First-principles data

With rigid-ion Morse (force field), we obtain for SiO2 in P6222 a ΔE (vs. P212121 phase) of -46.21 meV/atom. With SCAN, we obtain for TeO$_2$ in No. 96 (remark: doubtful: it includes the strain energy of another functional's geometry) a ΔE (vs. P212121 phase) of -3.22 meV/atom. Calculations on NaAs in No. 216 with PET-OMat-S (machine-learned potential) yield a ΔE (vs. P212121 phase) of 982.7 meV/atom.